Simulation summary

| formula | case | method | remark | result |
|---|---|---|---|---|
| pristine Pd(111) | ordered monolayer of the carboxylic acid C11H5F17O2 (R-COOH → RCOO* + ½ H2, R = 1H,1H,2H,2H-perfluorodecyl), molecules packed at 2.54 per nm², 1 to a cell | r2SCAN+rVV10 on rev-vdW-DF2 geometries | this kind of calculation missed its lab check; r2SCAN+rVV10's magnetism here may be an artefact; such changes were mostly too negative; without spin, though the layer may be magnetic | change in work function on coating -0.38 eV |
| H-terminated Ge(111) (one H per surface Ge atom) | ordered monolayer of the alkene C20H40 (Ge-H* + R-CH=CH2 → Ge-CH2CH2R*, R = octadecyl), molecules packed at 4.81 per nm², 2 to a cell | rev-vdW-DF2 | this kind of calculation missed its lab check; such changes were mostly too negative | change in work function on coating (the step in the vacuum level, with no band bending) -0.90 eV |